Ir(100) slab, initially bare, with N surface coverage of 0.9 atoms per square nanometre, 1.18 nm² cell by r2SCAN+rVV10 (remark: from a provisional projection) -> pre-modification mean ICOHP of the Ir-Ir back bonds that survive, at surface Ir that becomes bonded to 1 added N -1.62 eV, average back-bond ICOHP to Ir after surface modification (unbroken bonds, surface Ir with 1 added N) -1.42 eV
neutral Si–Ge bond hydrolysis in SiH2(GeH3)–GeH3 (SiGe cluster model) in water, 4 further explicit waters, in pure water, direct path with no adduct by ωB97M-V/SMD//B3LYP-D4 (remark: this method missed its lab check) -> ΔE_elec of the reactant complex vs. separated reactants -26.5 kJ/mol, electronic energy of the first transition state relative to the separated reactants (Si-O forms, Si-Ge breaks and H transfer) 63.7 kJ/mol, electronic energy ΔE of the intermediate (scissile bond broken, incoming group attached to the center) with respect to the free reactants 47.1 kJ/mol, TS2 electronic energy (2 × H transfer, vs. free reactants) 67.7 kJ/mol, product complex (PC) electronic energy relative to infinitely separated reactants -70.3 kJ/mol
zincblende GaP [F-43m, #216], O–S defect pair (O_P–S_P), charge +1, spin 1/2, about Cs symmetry, nucleus: Ga with 2 P at 2.37 Å and 1 S at 2.46 Å, with the most spin by HSE06 (remark: this charge is never the stable one) -> spin-up minus spin-down electron count in the atom's Voronoi cell 0.425 electrons, PAW-sphere s spin population of the atom 0.166 electrons, site-projected net spin of p character (PAW sphere) 0.191 electrons, integrated d spin density inside the atomic PAW sphere -0.002 electrons
Cu(111) without adsorbates, one impact of a neutral 50 eV Ar atom, incident at 75° from the normal, on a line that passes 1.68 Å from Cu at the top and 0.98 Å from Cu at the top, slab at 0 K, at the moment of the greatest force on the projectile by r2SCAN (remark: not checked against measurements; one trajectory, not a mean) -> potential energy relative to the slab at rest and the projectile at infinity 4.25 eV
reaction consuming 5 TiCl4(g) and 13 SiH3N(CH3)2(g) and releasing 13 CH3NCH2(g), 10 SiCl2(g) and 26 H2(g) per Ti5Si3(s) formed by rev-vdW-DF2 (remark: this method missed its lab check, putting depositions too far uphill) -> reaction energy without zero-point or thermal corrections 34.50 eV, reaction free energy at 200 °C with each gas at 1 bar 11.69 eV, reaction free energy at 300 °C with each gas at 1 bar 7.67 eV, reaction free energy at 400 °C with each gas at 1 bar 3.61 eV
CH2C(CH)NH2* → CH2C(CH)NH* + H* step on the (101) face of Al/Cu-terminated θ-CuAl2 by rev-vdW-DF2 (remark: this method missed its lab check; the surface itself rearranges) -> activation barrier relative to the adsorbed reactant 1.28 eV
diamond (C), vanadium on a lattice site, charge 0, spin 1/2, about D2d symmetry, nucleus: C with 4 C at 1.50 to 1.56 Å, 2.58 Å from the atom with the most spin, mean of 8 alike by HSE06 -> ¹³C hyperfine A-tensor eigenvalue closest to zero 20.4 MHz, ¹³C hyperfine tensor eigenvalue with the second-largest absolute value 20.6 MHz, ¹³C hyperfine principal value A_zz (largest in magnitude) 26.1 MHz, core contribution to A_iso(¹³C) -0.88 MHz
wurtzite AlN [P63mc], Hf on Al's site next to Ti on Al's site, charge +1, spin 1/2, about Cs symmetry, nucleus: Al with 4 N at 1.87 to 1.90 Å, 3.17 Å from the atom with the most spin, mean of 2 alike by HSE06 (remark: the isotropic part lacks core polarization) -> principal ²⁷Al hyperfine coupling of smallest magnitude 8.12 MHz, principal ²⁷Al hyperfine coupling of second-largest magnitude 8.53 MHz, largest-magnitude principal component of A(²⁷Al) 11.1 MHz